DFT results

At the PBEsol ΔSCF on r2SCAN geometries level, a hydrogen–hydrogen defect pair (Hᵢ–Hᵢ) in α-germanium (at the measured lattice, charge 0, atom: Ge with 4 Ge at 2.44 to 2.45 Å, 4.8 Å from the defect) (remark: such values missed their lab check; one k-point can split like atoms by about 0.3 eV) shows a core-level Ge 2p binding-energy shift (relative to the perfect crystal) of -0.02 eV.

At the ωB97X-D3(BJ) level, the reactant complex of the gas-phase abstraction Cu(iPr-amd) + OH → Cu(CH3CH(CH2)NC(CH3)NCH(CH3)CH3) + H2O (doublet; iPr-amd: N,N'-diisopropylacetamidinate) shows a C-H distance (bond that the reaction breaks) of 1.10 Å, a C-H Mayer bond order (bond that the reaction breaks) of 0.96, a O-H distance (bond that the reaction forms) of 3.42 Å and a O-H Mayer bond order (bond that the reaction forms) of 0.00.

According to CCSD(T)//ωB97X-D3(BJ), the gas-phase EI fragmentation pathway RhCl(PF₃) + e⁻ → [RhCl]⁺ + PF₃ + 2e⁻ (remark: not checked against measurements; a ground state's spin is unsure) has a thermochemical threshold energy at 0 K of 10.85 eV.

According to r2SCAN+rVV10//rev-vdW-DF2, the surface step Nb(CO)(ads) → Nb(ads) + CO(ads) on NbSi₂(101̄2) with Si termination (remark: this method puts whole depositions too far uphill; the surface itself rearranges) has a reaction energy (each species adsorbed separately) of 0.32 eV.

According to r2SCAN with semicore states, an O atom (bonded to 2 In and 1 Ga at 1.95 to 2.07 Å) in amorphous InGaZnO4 of low density (5.24 g/cm³) (defect-free, quenched sample 6) (remark: such values missed their lab check; a learned potential made the glass) has a quadrupole coupling C_Q of ¹⁷O of 5.45 MHz.

According to PBEsol, a zinc substitutional in elemental rhodium (Rh) in Fm3̄m, cubic (remark: this method missed its lab check) has a relaxation volume of -0.2 Å³, a slope of the formation energy with tensile biaxial strain in the (111) plane of 4 meV/% and a slope of the formation energy with tensile strain under uniaxial stress along [100] of 1 meV/%.

At the r2SCAN level, a Zn atom (with a share of the trapped electrons; neighbours O at 1.95, 2.00 and 2.02 Å; nearest metal Zn at 2.62 Å; 1.8 Å from the defect) at an O vacancy (charge 0; the missing O was bonded to 4 Zn; nearest metals Zn at 1.6 Å, Zn at 1.7 Å, Zn at 1.8 Å, Zn at 1.9 Å and Zn at 2.7 Å) in amorphous mixed oxide of indium, gallium and zinc in the atomic proportions 1:3:6 (remark: such values missed their lab check; a learned potential made the glass) shows a quadrupole coupling C_Q of ⁶⁷Zn of 15.2 MHz and a field-gradient asymmetry η of 0.60.

According to PBE0-D3(BJ)/SMD//B3LYP-D4, the aqueous cleavage of the Al-O bond of AlF2(H2O)-OAl(OH)2(H2O) (a cluster model of Al2O3) by HF2⁻ (3 further explicit waters, etchant at 1 mol/L, a path on which the metal first binds the new group) (remark: this method missed its lab check; includes the metal's uptake of water; the metal may hold too few waters; forms with a further bridge, which can be much lower, were left out) has a Gibbs energy of the reactant complex relative to the separated reactants (25 °C) of -13.5 kJ/mol, a Gibbs energy of the first transition state relative to the separated reactants (Al-F forms, 25 °C) of 4.4 kJ/mol, a Gibbs energy of the first intermediate relative to the separated reactants (with the bond whole and a new group other than water on the metal, 25 °C) of -46.2 kJ/mol, a Gibbs energy of the second transition state relative to the separated reactants (Al-F forms and H transfer, 25 °C) of -22.5 kJ/mol, a Gibbs energy of the second intermediate relative to the separated reactants (with the bond whole and a new group other than water on the metal, 25 °C) of -55.9 kJ/mol and a Gibbs energy of the third transition state relative to the separated reactants (Al-O breaks, 25 °C) of -30.9 kJ/mol.